Simulation summary

Task: estimate the r²SCAN+rVV10//rev-vdW-DF2 result for dissociation of adsorbed H$_{2}$ into 2 adsorbed H atoms on Mo(110) at an O precoverage of 8.0 nm⁻² (slab area 1.12 × 10⁻¹⁴ cm² per cell) (remark: not checked against measurements).
Answer: reaction energy (each species adsorbed separately) -0.99 eV